We ran a mean-field microkinetic model on RPBE//rev-vdW-DF2 (worse than guessing on published processes) on thermal ALD of TiSi on Si-terminated TiSi(210) (axes b < c < a) from Ti(N(CH3)2)3Cp, then SiHCl3, then H2 (doses: 10 Pa for 2 s then 100 Pa for 10 s then 100 Pa for 10 s, with 5 s purges) (remark: this model missed its lab check; the model has no sink for the precursor's carbon, so any that stays limits growth; some by-products' volatility is assumed; no growth of TiSi; that may be false, as this functional puts deposition too far uphill) and found that its net areal density of Si atoms added per cycle at 100 °C is 0.00 atoms/nm², its net areal density of Ti atoms added per cycle at 100 °C is 0.00 atoms/nm², its net areal density of Si atoms added per cycle at 200 °C is 0.00 atoms/nm², its net areal density of Ti atoms added per cycle at 200 °C is 0.00 atoms/nm², its net areal density of Si atoms added per cycle at 300 °C is -0.047 atoms/nm² and its net areal density of Ti atoms added per cycle at 300 °C is -0.047 atoms/nm².
When CH2OH* → CH2* + OH* on Rh(100) is calculated with rev-vdW-DF2 (remark: this method missed its lab check), the barrier height from the adsorbed reactant to the transition state is 0.60 eV.
When In–O bond cleavage in the indium silicate cluster model In(OH)2(H2O)–OSi(OH)3 by HF with H3O⁺ in aqueous solution (3 further explicit waters, etchant at 1 mol/L, its parts already together, a path on which the metal first binds the new group) is calculated with ωB97M-V/SMD//B3LYP-D4 (remark: this method missed its lab check; the change with temperature is unreliable; the metal has fewer neighbors than in many solids, so may react far more easily than its film; the metal may hold too few waters; ωB97M-V's barriers on metals are below measured ones; forms with a further bridge, which can be much lower, were left out), the Gibbs free energy of activation ΔG‡ at 80 °C for the greatest climb from the reactants or any previously reached minimum is 38.4 kJ mol⁻¹ and the log10 of the reaction rate per bond in 1/s from the Eyring equation at 80 °C with the preassociated etchant complex at 1 M is 7.2.
When an O atom (bonded to 2 In and 1 Ga at 1.89 to 2.19 Å) in amorphous indium gallium oxide with an atomic In:Ga ratio of 1:1 (defect-free, quenched sample 7) is calculated with r²SCAN (remark: such values missed their lab check; a learned potential made the glass), the ¹⁷O QCC (C_Q) is 4.40 MHz and the η (EFG) is 0.47.
We ran rev-vdW-DF2 on the surface reaction cyclo[C(CH3)N(CH3)SiN(CH3)](ads) → SiN(C(CH3)(NCH3))(CH3)(ads) on Co(0001) and found that its breaking Si-N bond distance at the TS is 2.92 Å, its magnitude of the imaginary frequency at the transition state in the rigid-slab approximation is 91 cm⁻¹, its net Bader charge of the adsorbate at the transition state is -0.25 e and its ZPE difference between transition state and initial state is -0.02 eV.
When the reaction O-Fe(C5H5)* + O3 → O-Fe(C5H5O3)* (oxidant's insertion; following O-H* + FeCp2 → O-Fe(C5H5)* + CpH; the grafted Fe is bonded to one O and one OH of the surface) on α-cristobalite SiO2(101) with 4.9 single Si-OH groups per nm² (1.63 nm² cell) is calculated with HSE06-D3(BJ)//r²SCAN+rVV10 (remark: not checked against measurements; a barrierless path may exist; one determinant describes ozone poorly), the transition-state energy relative to an intermediate is 0.30 eV, the ΔETS with reactants at infinite separation as reference is -0.26 eV and the activation energy of the reverse reaction is 0.99 eV.
We ran r²SCAN with HSE06 band edges on Pd on Zn's site in zinc-blende ZnS in F-43m (in the growth that favours it most, with chemical potentials relative to the elements of -0.14 eV for Pd and -1.17 eV for Zn) (remark: not checked against measurements) and found that its charge-state +1 formation energy (EF at the VB maximum) is 1.03 eV, its charge-state 0 formation energy (EF at the VB maximum) is 1.75 eV, its charge-state -1 formation energy (EF at the VB maximum) is 3.56 eV, its charge-state -2 formation energy (EF at the VB maximum) is 6.54 eV and its defect formation energy E^f for a mid-gap Fermi level is 1.75 eV.
We ran ωB97M-V//ωB97X-D3(BJ) on the gas-phase reaction Si(CH3)3(OH) + H2O → Si(CH3)2(OH)2 + CH4 and found that its molar reaction enthalpy ΔrH at T = 298 K is -116.1 kJ mol⁻¹, its ΔG_rxn (100 °C, 1 bar) is -110.7 kJ mol⁻¹, its ΔG_rxn (200 °C, 1 bar) is -109.1 kJ mol⁻¹, its ΔG_rxn (300 °C, 1 bar) is -107.4 kJ mol⁻¹ and its ΔG_rxn (400 °C, 1 bar) is -105.7 kJ mol⁻¹.
We ran DD-r²SCAN on substitutional Au on the Hf site in ordered Hf0.5Zr0.5O2 in Pc, no. 7 (net spin 1 μB at charge -4 and 0 μB at charge -5, in a metastable form at charge -4) (remark: one charge is never the lowest (negative U); it has rearranged away from the named sites; an unsure charge correction; such values missed their lab check) and found that its energy released on relaxing charge state -4 from the equilibrium geometry of charge state -5 to its own is 1.08 eV, its S (q = -4, from the q = -5 geometry) is 44, its 1D effective phonon energy ħΩ, charge -4, -4/-5 CCD is 20 meV, its energy released on relaxing charge state -5 from the equilibrium geometry of charge state -4 to its own is 1.15 eV, its S (q = -5, from the q = -4 geometry) is 44 and its 1D effective phonon energy ħΩ, charge -5, -4/-5 CCD is 21 meV.
When a single Ru adatom on 4H-SiC(0001), with one H on each top Si atom (including any reaction with the surface) is calculated with rev-vdW-DF2 (remark: the same calculation in r2SCAN+rVV10 missed its lab check; it reacts with the surface, and a lower structure may well be missing), the binding energy relative to the free atom (positive = bound) is 4.16 eV.
We ran HSE06 on r²SCAN geometries on V substituting for Al at an a-type threading edge dislocation (TED) in AlN in P63mc, no. 186 (Burgers vector 1/3⟨11-20⟩, line along [0001], glide plane (1-100), core structure: 4 ring, one defect per 10.0 Å of line) (remark: not checked against measurements) and found that its (+1/0) transition level above the bulk valence band maximum for the defect in bulk material is 2.29 eV and its (0/-1) transition level above the bulk valence band maximum for the defect in bulk material is 4.67 eV.
We ran r²SCAN+rVV10 on the band of the antisymmetric deformation of CH3 bonded to Ir (mixed with the antisymmetric deformation of CH3 bonded to Pt; 2 modes per cell) at the reacting site after the step Pt(MeCp)Me3 → Pt(MeCp)Me2* + Me* on bare iridium (111) substrate (1.0 nm² cell) (remark: not checked against measurements; other bonds also changed, which the equation doesn't show; the product may have lower forms) and found that its integrated IR absorption intensity per cell, polarised along the surface normal is 1.1 km/mol.
When Cu_Ga at the perfect basal screw dislocation in GaN in P63mc, no. 186 (Burgers vector 1/3⟨11-20⟩, line along ⟨11-20⟩, core structure: shuffle set, in the middle of a six-membered ring, one defect per 12.7 Å of line) is calculated with r²SCAN (remark: this method missed its lab check in Si), the defect–dislocation binding energy for q = -1, positive for attraction is 1.28 eV and the defect–dislocation binding energy for q = 0, positive for attraction is 1.22 eV.
We ran r²SCAN on r²SCAN+rVV10 geometries on a surface Hf atom (bonded to 6 O, and to N of the adsorbate; 1.5 Å below the adsorbate-free surface's top heavy atom; one of 2 alike) beside the adsorbed product of the step O-H* + W(NtBu)2(NMe2)2 → O-W(NtBu)2(NMe2)* + HNMe2 on hydroxylated monoclinic HfO2(-111), with 2.3 terminal OH and 2.3 bridging OH per nm² (coverage 0.76 per nm²) (remark: the product may have lower forms) and found that its Q_Bader of Hf (ground state) is 2.65 e and its Bader atomic charge q(Hf) in the core-hole final state, hole charge counted is 2.77 e.
When the pre-reaction complex of the gas-phase protolysis PtF6 + CH3OH → Pt(CH3O)F5 + HF (triplet) is calculated with PBE0-D3(BJ)//ωB97X-D3(BJ) (remark: not checked against measurements; strong spin-orbit coupling is left out), the enthalpy relative to the separated reactants at 298 K is -138.5 kJ mol⁻¹.
We ran r²SCAN on interstitial N next to a vacancy of Nb in Al3Nb in I4/mmm (D022 structure) (remark: not checked against measurements) and found that its formation energy above that of the most favorable N site, at the Al-rich extreme where the formation energy of a native defect falls to zero is 0.00 eV, its formation energy above that of the most favorable N site, at the Nb-rich extreme where the formation energy of a native defect falls to zero is 1.97 eV and its defect formation energy relative to the lowest-energy N site, with chemical potentials halfway between their extremes is 0.33 eV.
We ran TASK on r²SCAN geometries on cerium-doped P6₃mc ZnO with 2.08% substitution on the zinc sublattice (8.8×10²⁰ dopant atoms/cm³) (periodic array of neutral dopants, at the undoped r2SCAN lattice, site symmetry m, no spin-orbit coupling) (remark: not checked against measurements) and found that its calculated undoped host band gap is 2.066 eV.
When the etch step (*N)2(*NH)SiCl + HF(g) + H2O(g) → (*N)(*NH)SiClF + *NH + H2O(g) (HF breaking the Si-N back bond (to *N), with H2O as the proton's relay) on β-Si3N4(0001) with 6.0 × 10¹⁴ Cl/cm² and 6.0 × 10¹⁴ NH/cm² (1.50 nm² cell) is calculated with r²SCAN+rVV10 (remark: one edge is a state of the slab's back), the slab HOMO energy vs. vacuum before the reaction step is -6.42 eV, the LUMO level of the slab before the etch step (E_vac = 0) is -1.85 eV, the E_HOMO − E_vac of the slab (after the step, any gaseous product desorbed) is -6.50 eV and the slab LUMO energy vs. vacuum after reaction, with any gas-phase product removed is -1.90 eV.
When a Mo atom (in C12H31MoN4, which has no bond to the surface; bonded to 4 N) of reacted Mo(NtBu)2(NMe2)2 (turned into C12H31MoN4 (with H from the slab, with no bond to the surface)) on Ru(0001), with a full layer of H in fcc hollows (coverage 0.63 per nm²) is calculated with r²SCAN+rVV10 (remark: other products may be lower), the length of the shortest molybdenum–nitrogen bond is 1.74 Å, the longest Mo–N bond length is 2.18 Å and the height above the topmost non-hydrogen atom of the adsorbate-free surface is 4.4 Å.
We ran r²SCAN on substitutional Mg on the B site in c-BN (net spin 1 μB at charge 0 and 0 μB at charge -1) (remark: depends on the cell's size; such energies were too low in their lab check) and found that its Eem for electron capture at q = 0 (vertical, if radiative) is 4.36 eV, its E_abs for electron photoemission to the conduction band from q = -1 (vertical) is 4.83 eV, its vertical emission energy for radiative hole capture at charge state -1 is 0.17 eV and its E_opt (vertical), hole photoionization to the valence band from charge 0 is 0.63 eV.
We ran optB88-vdW//rev-vdW-DF2 on NH2NH adsorbed on the Mo(110) surface precovered with 1.7 × 10^14 C6H6/cm² (1.75 nm² cell) (remark: the same calculation in rev-vdW-DF2 missed its lab check on clean surfaces) and found that its formation energy relative to NH3(g) and H2(g) is -0.10 eV.
When the prereaction complex for the insertion RuCl2(CO)3(g) + SiCl2(g) → Ru(SiCl3)Cl(CO)3(g) (singlet) is calculated with PBE0-D3(BJ)//ωB97X-D3(BJ) (remark: not checked against measurements), the enthalpy relative to the separated reactants at 298 K is -135.4 kJ mol⁻¹.
When an extra Ti atom in amorphous Hf41Si11N48 (relaxed from the largest voids, mean over sites) is calculated with r²SCAN (remark: this method missed its lab check; a learned potential made the glass; some hops end in hardly any well; single hops understate the barrier to diffusion), the activation energy of the lowest-barrier elementary jump is 1.26 eV and the E_sol at the TS of the minimum-barrier hop (vs. bulk Ti) is 1.14 eV.
We ran RPBE//r²SCAN+rVV10 on the removal of one surface atom as GeF4(g) on (100) surface of Si0.5Ge0.5, reconstructed p(2×2) with buckled dimers and initially bare, after adsorbing 4.9 HF per square nanometre (1.23 nm² cell) (remark: not checked against measurements; a rebuilt layer, which a real surface needn't reach; an upper bound; one random arrangement of the alloy) and found that its lowest-energy removal cost among the sites examined, any ligands taken off the surface is 6.02 eV.